Simulation summary

compound & system & theory & remark & result \\
\hline
amorphous In-Zn mixed oxide with a molar In-to-Zn ratio of 1:5 & Zn atom (with a share of the trapped electrons; neighbours O at 1.95, 1.95 and 2.07 Å; nearest metal In at 2.68 Å; 1.95 Å from the defect) at an O vacancy (charge 0; the missing O was bonded to 2 In and 2 Zn; nearest metals In at 1.2 Å, Zn at 2.0 Å, In at 2.5 Å, Zn at 2.7 Å and Zn at 3.6 Å) & r²SCAN ΔSCF & not checked against measurements; a learned potential made the glass & Zn 2p XPS binding energy shift vs. the mean over Zn atoms in the defect-free film -0.01 eV \\
α-cristobalite SiO$_2$(101) slab with 4.9 single Si–OH groups per square nanometer of surface & reaction O-Nb(OEt)4* + H2O → O-Nb(OH)(OEt)3* + EtOH (co-reactant's ligand exchange; following O-H* + Nb(OEt)5 → O-Nb(OEt)4* + EtOH; the grafted Nb is bonded to one O and one OH of the surface), cell area 1.63 nm² & transition-state theory on rev-vdW-DF2//r²SCAN+rVV10 & r2SCAN+rVV10 missed its lab check on barriers; the products lie above the transition state & log10 of the rate constant (s⁻¹) for reaction from the adsorbed state at 100 °C 9.8; log10 of the rate constant (s⁻¹) for reaction from the adsorbed state at 200 °C 10.4; log10 of the rate constant (s⁻¹) for reaction from the adsorbed state at 300 °C 10.7; log10 of the rate constant (s⁻¹) for reaction from the adsorbed state at 400 °C 11.0 \\
bare NiSi(010), in the setting Pnma, whose b is the shortest axis & Br atom (bonded to Si of the surface) of reacted TiBr4 (split into Br3Ti (on Ni and Si) and Br (on Si)), coverage 0.89 per nm² & r²SCAN+rVV10 & the thin slab distorts; the surface is metastable, as it has a lower form; other products may be lower & Br–Si(surf) bond length 2.27 Å; z − z(top heavy atom of the adsorbate-free surface) 2.2 Å \\
pristine Co(0001) & F atom (bonded to 3 Co of the surface; one of 2 alike) of the adsorbed product of the step WF5* → WF4* + F* (earlier: WF6 dissociates at its bond to F), areal coverage of 1.19 per square nanometer & r²SCAN+rVV10 & the product may have lower forms & closest F–Co contact distance to the surface 2.00 Å; F-Co bond length to surface (max) 2.04 Å; z − z(top heavy atom of the adsorbate-free surface) 1.4 Å \\
Mn solute at the bcc Mo Σ13 (510)[001] STGB & solute in place of Mo, solute density per area 1.32 nm⁻² & r²SCAN & - & shortest Mn-Mo contact 2.50 Å; Bader charge on the manganese solute 0.04 e; expansion normal to the boundary relative to the clean boundary -0.04 Å \\
otherwise clean Ge(001)-2×1 & reaction SiH2* → SiH* + H* (decomposition of an adsorbed fragment; the group's H moves to a surface Ge atom that is two bonds from its site) bridging the two atoms of one dimer (Ge and Sn), 2.56 nm² cell & RPBE//r²SCAN+rVV10 & r2SCAN+rVV10 missed its lab check on barriers; the surface rearranged as it relaxed & ΔE‡ (largest minimum-to-saddle-point energy rise) 1.14 eV \\
diamond cubic Si & B$_\text{Si}$–Au$_\text{Si}$ pair, charge-state-specific ground-state geometry & DD-r²SCAN & the spin is unsure & minimum principal component of the elastic dipole tensor for q = 0 (positive = expansive) -15.0 eV; second-largest principal component of the elastic dipole tensor for charge state 0 (positive if the defect expands the lattice) -14.3 eV; largest eigenvalue of the defect force-dipole tensor at charge 0 (positive when the defect expands the lattice) 0.5 eV \\
α-GaN & Mn$_\text{Ga}$–Al$_\text{Ga}$ pair, charge +1, spin 3/2, about C1 symmetry, nucleus: Ga with 4 N at 1.93 to 2.00 Å, 3.21 Å from the atom with the most spin & HSE06 & - & ⁶⁹Ga quadrupolar coupling constant C$_Q$ 16.6 MHz; asymmetry parameter η 0.42; site spin magnetisation (Voronoi-cell integration) 0.009 electrons; s-orbital spin population in the atom's PAW sphere 0.004 electrons; net p-electron spin within the atom's projector augmented-wave sphere 0.007 electrons \\
Ga dangling bond (backed by three N) with added NH2 near the interface of Al2O3 on Al0.25Ga0.75N(0001) & depth 0.8 Å in the Al$_{0.25}$Ga$_{0.75}$N, Ga-polar (0001) face against Al$_2$O$_3$, interface 1 & r²SCAN & one site in one model; shallow levels aren't counted; a lower structure may be missing; the passivant also bonds to other atoms; its depth differs with its charge & preferred charge state in the p-type limit (Fermi level at the Al$_{0.25}$Ga$_{0.75}$N VBM) 1 e; stable charge state for the Fermi level at the Al$_{0.25}$Ga$_{0.75}$N conduction band minimum 0.00 e \\
the gas-phase protolysis W(NH2)3Cl3 + NH3 → W(NH2)4Cl2 + HCl & - & r²SCAN-D4//ωB97X-D3(BJ) (ωB97X-V for some structures) & the same calculation in ωB97M-V missed its lab check on activation energies & TS enthalpy at 298 K relative to separated reactants (singlet pathway, step 1 of 2) 16.1 kJ/mol \\
amorphous indium gallium tin oxide (In:Ga:Sn = 1:1:1 in atomic ratio) with interstitial hydrogen & - & HISS & a learned potential made the glass; not checked against measurements; some of its traps are shallow in r2SCAN, and may ionise in a larger cell & std. dev. across sites of the relative energy of OH with two neighboring trapped electrons vs. the hydride (charge -1) 0.31 eV \\
the aqueous conversion of [Ag(C2H4NO2)2]⁻ (distorted T-shaped, singlet, ligand bound by 2 amine N and 1 carboxyl O) to [Ag(C2H4NO2)2]⁻ (seesaw, singlet, ligand bound by 2 amine N and 2 carboxyl O) & ligand, in any protonation state: glycinate & ωB97M-V/SMD//B3LYP-D4 with no outer waters & not checked against measurements & ΔG° at 25 °C 1.8 kJ/mol \\